{"compound": "tetragonal Zr2PdH2", "space_group": "I4/mmm", "method": "revTPSS", "density of states within about 0.2 eV of the Fermi level [states/eV per atom]": 0.692}
{"compound": "trigonal CaLaAuCu", "space_group": "P3m1", "system": "in the unit cell of CaLaIrCu", "method": "DFT-PBEsol", "density of states within about 0.2 eV of the Fermi level [states/eV per atom]": 0.901, "mean Fermi velocity [10⁵ m/s]": 2.672, "Drude plasma energy (mean over directions) [eV]": 3.271, "Drude plasma energy (in the basal plane) [eV]": 3.381, "Drude plasma energy (along c) [eV]": 3.038, "resistivity times mean free path, ρλ (mean over directions) [10⁻¹⁶ Ω m²]": 15.62}